Within r²SCAN, ordered Hg$_{0.25}$Zn$_{0.75}$Se$_{0.25}$Te$_{0.75}$ (R3m, #160) (pressurized to 1 GPa) (remark: without LO-TO splitting) is found to have a highest Γ-point phonon frequency of 221 cm⁻¹.
Within GGA-PBEsol, In$_{4}$Cu$_{3}$ (R-3m, #166) is found to have a mean atomic volume of 18.2 Å^3/atom.
Within GGA-PBEsol, Ba6Se3TeS2 (C2/m) (remark: doubtful) is found to have a direction-averaged hole mass m$_{h}$ (harmonic mean) of 0.512 m0.
MnNa$_{3}$H$_{6}$ (R-3, #148) (ε$_{biax}$ = -3.6% in the (11-20) plane) was studied in r²SCAN+rVV10, where its computed band-gap energy equals 0.54 eV.
Within r²SCAN, ScAg$_{2}$NaCl$_{6}$ (R-3, #148) is found to have a highest Gamma-point phonon wavenumber of the calculated cell of 284.5 cm⁻¹ and an excess enthalpy over a mechanical mixture of R-3 Na$_{3}$ScCl$_{6}$ and R-3 Ag$_{3}$ScCl$_{6}$ of -3.187 meV atom⁻¹.
NiCoGeSi$_{3}$ (R3m, #160) (uniaxially strained by +0.8% along [0001]) was studied in HSE, where its average DOS within approximately ±0.2 eV of the Fermi level equals 0.156 states/eV per atom, its ΔE vs. the undeformed cell equals 0.442 meV atom⁻¹ and its σ$_{uniaxial}$ (tensile > 0) equals 1.513 GPa.
AlCa$_{3}$N$_{3}$ (P4/mmm, #123) (uniaxially strained by -1% along [001]) was studied in PET-OMAD-S (machine-learned potential), where its ΔE vs. the undeformed cell equals 0.694 meV atom⁻¹ and its σ$_{uniaxial}$ (tensile > 0) equals -1.414 GPa.
Within GGA-PBEsol, ScFrSe$_{2}$ (R-3m, #166) (with the lattice vectors of FrLuSe$_{2}$) is found to have a lowest optical phonon frequency at Γ (imaginary shown as negative) of 46.28 cm⁻¹, a direction-averaged optical dielectric constant of 6.979, a static refractive index n(0) averaged over directions of 2.642 and an optical anisotropy Δn (n$_{e}$ − n$_{o}$) of -0.247.
Zn$_{2}$PtLa (R3m, #160) was studied in rMS-RPBEl, where its average DOS within approximately ±0.2 eV of the Fermi level equals 0.599 states/eV per atom and its average Fermi velocity equals 4.571 10⁵ m/s.
Al$_{2}$TaTi$_{3}$N$_{2}$ (P3m1, #156) was studied in OFR2, where its ΔH$_{f}$ equals -1.19 eV atom⁻¹.
Within GGA-PBEsol, B1 GaN (biaxially strained by +4.5% in the (110) plane, cell otherwise fixed) is found to have a ΔE vs. the undeformed cell of 61.12 meV atom⁻¹ and an average in-plane stress (tensile positive) of 20.75 GPa.
Within HSE, TaP (Pnma, #62) is found to have an average DOS within approximately ±0.2 eV of the Fermi level of 0.257 states/eV per atom.
Within SevenNet-l3i5 (machine-learned potential), CrB-type YCo (Cmcm) is found to have a mean atomic volume of 20.2 Å^3/atom.
Au$_{2}$GeSb (R-3m, #166) was studied in PET-OMAD-S (machine-learned potential) (remark: doubtful: it relaxed to a cell whose proportions differ from the given one's by over 8%), where its lowest optical phonon frequency at Γ (imaginary shown as negative) equals 77.41 cm⁻¹.
SnHfO$_{4}$ (Pmmm, #47) was studied in PET-OMat-S (machine-learned potential), where its mean atomic volume equals 12.7 Å^3/atom.
AlGa$_{5}$As$_{4}$Sb$_{2}$ (Pmm2, #25) was studied in GGA-PBEsol, where its K$_{0}$ equals 62 GPa.
Within r²SCANh, AgCsO$_{2}$ (C2/c, #15) is found to have a computed direct gap E$_{g}$,dir of 2.642 eV.
Bi$_{2}$PtLa (P4/nmm, #129) was studied in TASK, where its average DOS within approximately ±0.2 eV of the Fermi level equals 0.598 states/eV per atom.
Ga$_{2}$SiS (I-42d, #122) (uniaxially strained by +1% along [100]) was studied in HSE, where its mean atomic volume equals 21.8 Å^3/atom.
AuAgNa$_{2}$F$_{4}$ (Pm, #6) was studied in SOGGA, where its average DOS within approximately ±0.4 eV of the Fermi level equals 0.244 states/eV per atom.
RbKS5 (Cm) was studied in r²SCAN, where its Debye temperature Θ$_{D}$ from the average sound velocity equals 137.1 K.
Within GGA-PBEsol, InK$_{2}$RbCl$_{4}$ (P2/m, #10) (ε$_{biax}$ = +1.5% in the (001) plane) is found to have a computed band-gap energy of 3.28 eV.
Within r²SCAN, SrMgAg2Ga2 (P-3m1) is found to have an average DOS within approximately ±0.2 eV of the Fermi level of 0.376 states/eV per atom, an intraband plasma frequency ω$_{p}$ (isotropic average) of 5.346 eV, an intraband plasma frequency ω$_{p}$ (E ∥ ab) of 6.303 eV, a Drude ħω_p (c-axis component) of 2.509 eV, an orientationally averaged ρλ figure of merit of 14.36 10⁻¹⁶ Ω m² and a basal-plane resistivity scaling figure of merit (ρ$_{0λ}$) of 10.81 10⁻¹⁶ Ω m².
As measured, unstrained Ni3Si (Pm-3m) has a band gap of 0 eV (metallic, no gap). Within HSE, Ni$_{3}$Si (Pm-3m, #221) ([110]–[001] shear strain: +4.5%) is found to have a computed band-gap energy of 0.00 eV.
Within r²SCAN+rVV10, Ir$_{3}$NiSc$_{4}$ (I4/mmm, #139) is found to have an average DOS within approximately ±0.2 eV of the Fermi level of 0.401 states/eV per atom.
ordered LaInSi$_{1.5}$Ge$_{0.5}$ (P3m1, #156) was studied in MACE-MPA-0 (machine-learned potential), where its mean atomic volume equals 24.1 Å^3/atom.
Within N12-SX, Mg$_{2}$SrP$_{2}$ (P-3m1, #164) (uniaxially strained by +2.4% along [0001]) is found to have a computed direct gap E$_{g}$,dir of 2.978 eV, a ΔE vs. the undeformed cell of 3.936 meV atom⁻¹ and a σ$_{uniaxial}$ (tensile > 0) of 2.367 GPa.
Within r²SCAN, ordered PtTe$_{0.5}$S$_{0.5}$Se (C2/m, #12) (remark: doubtful: it includes the strain energy of another functional's geometry) is found to have a ΔH$_{f}$ of -0.41 eV atom⁻¹.
Pb2Ge3C (Cm) was studied in PET-OMAD-S (machine-learned potential), where its Voigt–Reuss–Hill shear modulus equals 24.40 GPa, its Young's modulus E in the Hill approximation equals 64.11 GPa, its Poisson's ratio (Voigt–Reuss–Hill average) equals 0.314, its polycrystalline longitudinal sound velocity equals 3.462 km/s, its v$_{t}$ (polycrystal) equals 1.803 km/s and its Debye temperature Θ$_{D}$ from the average sound velocity equals 208.9 K.
ordered Mg$_{0.5}$Zn$_{0.5}$O (Pmc2$_{1}$, #26) was studied in GGA-PBEsol, where its lowest optical phonon frequency at Γ (imaginary shown as negative) equals 95.56 cm⁻¹, its average κ$_{L}$ at 300 K equals 29.32 W/mK and its average lattice thermal conductivity of the isotopically pure crystal at 300 K equals 31.34 W/mK.
Within WC, Heusler GaCo$_{2}$Ti (ε$_{biax}$ = +3% in the (001) plane) is found to have a computed band-gap energy of 0.00 eV.
Within HSE03, GaRhV (I4mm, #107) is found to have a mean atomic volume of 13.5 Å^3/atom.